First-principles data

compound	case	theory	remark	defect level (+3/+2) above E_V of a-InGa₃Zn₂O₈ [eV]	defect level (+3/+1) above E_V of a-InGa₃Zn₂O₈ [eV]
missing O atom with H added, near the boundary of amorphous Al₂O₃ on amorphous InGa₃Zn₂O₈	within non-crystalline InGa₃Zn₂O₈, 4.9 Å from interface no. 1	r²SCAN	one site in one model; one charge is only metastable; the glass itself may hold the carrier; the passivant doesn't stay bonded at the defect; includes a wider rearrangement of the stack; its depth differs with its charge; the same calculation in HSE06 missed its lab check	2.29	1.86